Calculated properties

Q: What does AM05 give for magnesium-site germanium (GeMg) in Mg1 Mo1 N2 (P6<sub>3</sub>/mmc, no. 194) (on 1 of 8 sublattice sites)?
A: The substitutional energy is 4.16 eV.

Task: estimate the DFT (r2SCAN) result for Hf1 N1 Sc1 (11-20) (P3m1, no. 156) (4.8 Å thick film).
Answer: DOS within ~0.2 eV of E<sub>F</sub> 1.000 states/eV per atom